Simulation summary

With hybrid DFT (HSE06), we obtain for V_Ge near the interface of SiO2 on strain-relaxed Si0.25Ge0.75(001) (z = 9.0 Å into Si0.25Ge0.75, with z = 0 at interface 2, site surrounded by 3 Ge and 1 Si nearest neighbours) (remark: one site in one model; one charge is only metastable; a nearby site is lower; a lower state of another sort isn't counted; not converged with the cell's size; this method missed its lab check) a vertical level above valence band of Si0.25Ge0.75 (charge +1 to 0) of -0.04 eV, a relaxation energy after the vertical transition (charge +1 to 0) of 0.15 eV, a vertical level above valence band of Si0.25Ge0.75 (charge 0 to +1) of -0.38 eV, a relaxation energy after the vertical transition (charge 0 to +1) of 0.20 eV and a mass-weighted displacement ΔQ between the charge states (+1/0) of 6.3 amu^½ Å.